* Pd5Cu4 (space group I4/mmm), (101) surface, 13.4 Å thick film: r2SCAN+SOC electron work function 4.86 eV